We ran PBEsol on a substitutional S impurity at the Br site (SBr) in Fr2LaAgBr6 (Fm-3m) (1 in 18) (remark: doubtful: the cell isn't fully relaxed) and found that its ΔE_sub is 2.4 eV.
We ran MACE-MPA-0+D3(BJ) (machine-learned potential) on a substitutional Al impurity at the Sn site (AlSn) (next to 5 Se and 1 Te) in ordered SnSe1.5Te0.5 (Pm) (1 in 8) and found that its ΔE_sub is -0.7 eV.